First-principles data

YAlGeO$_5$ (Pbam)
functional: BEEF-vdW
remark: doubtful: it includes the strain energy of another functional's geometry
ΔE$_f$: -2.80 eV/atom

Sr8AuP5 (I-4), neutral Sr vacancy (site 1 of 2), 28-atom cell
functional: PBEsol
remark: doubtful: the moment doesn't fit the electron count, so bands are partly filled on this k-mesh
calculated widest band gap in the vicinity of the Fermi level: 0.920 eV
calculated gap between the highest occupied and lowest unoccupied levels: 0.000 eV

Fr$_2$Na$_3$Br$_5$ (C2/m)
functional: PBEsol
remark: without LO-TO splitting
top zone-centre optical mode: 169 1/cm

FrCu$_3$S$_2$ (P$\bar{3}$m1), magnesium atom occupying a copper lattice site, 1/18 substitution
functional: HSE06
remark: doubtful
total magnetic moment per cell: 1 μ_B

ordered W$_{0.5}$Mo$_{0.5}$Te$_2$ (Cmm2), ultrathin sheet, 2 monolayers
functional: r2SCAN+rVV10
electron effective mass m*: 0.41 m_e

Na$_4$GaI$_5$ (110) surface (C2/m), 8.6 Å slab
functional: PBEsol
E$_{vac}$ − E$_{VBM}$: 5.27 eV

CoPt$_9$Pd$_2$ (P4/mmm)
functional: r2SCAN
remark: not the ground state
cell length a: 3.903 Å
unit-cell edge length c: 11.77 Å

TiPdGe (11$\bar{2}$0) surface (P6$_3$mc), 8.4 Å slab
functional: HSE06
electron work function: 4.28 eV